{"formula": "MnRh2TeO8", "sg": "#10", "case": "point defect Mn_Rh^0, cell size N_atoms = 24", "xc": "r2SCAN", "mean outward relaxation of the nearest neighbours around the defect [Å]": -0.060, "largest atomic shift in the host crystal [Å]": 0.129}
{"formula": "Bi2S2Se", "sg": "R-3m", "xc": "rVV10", "ΔHf [eV/atom]": -0.4}
{"formula": "Hf2TiS4Se2", "sg": "#12", "case": "2D sheet, 2-layer slab", "xc": "optPBE-vdW", "EA [eV]": 5.6}
{"formula": "ScCoRhSn", "sg": "#47", "xc": "AM05", "density of states N(E) averaged over approximately EF ± 0.4 eV [states/eV per atom]": 0.585, "near-EF spin polarization [%]": 3.26, "largest atomic spin magnetic moment [μB]": 0.761}
{"formula": "t-ZrO2", "case": "point defect Cd_Zr, 1 out of 16", "xc": "r2SCAN", "net spin magnetisation per cell [μB]": 2, "largest atomic spin magnetic moment [μB]": 0.235}
{"formula": "H2InPO5", "sg": "#2", "xc": "HISS", "calculated minimum direct band gap [eV]": 6.832}
{"formula": "Ga2Al3PAs4", "sg": "R3m", "case": "neutral As vacancy (site 4 of 4), 70-atom cell", "xc": "HSE06", "mean outward relaxation of the nearest neighbours around the defect [Å]": -0.247, "largest atomic shift in the host crystal [Å]": 0.287}
{"formula": "TaNb2Ru5", "sg": "#55", "case": "(100)-oriented surface, 5.4 Å slab", "xc": "LDA", "density of states N(E) averaged over approximately EF ± 0.2 eV [states/eV per atom]": 1.159}
{"formula": "Ta3Ru", "sg": "#223", "case": "point defect Mn_Ru, 1 out of 8", "xc": "AM05", "remark": "doubtful: it includes the strain energy of another functional's geometry", "ΔE_sub [eV]": 0.9}
{"formula": "WMo9Ge4Si2", "sg": "#1", "case": "point defect Sn_Si (next to 10 Mo), 1 out of 4", "xc": "r2SCAN+SOC", "remark": "doubtful: it includes the strain energy of another functional's geometry", "ΔE_sub [eV]": 1.9}
{"formula": "CrN2", "sg": "#187", "xc": "HSE06", "remark": "doubtful: it includes the strain energy of another functional's geometry", "ΔHf [eV/atom]": 0.0}
{"formula": "In4AlP2As3", "sg": "#44", "case": "point defect Vac_P^0 (next to 4 In), pure-element reservoirs, 30-atom supercell", "xc": "r2SCAN", "defect formation energy [eV]": 3.0}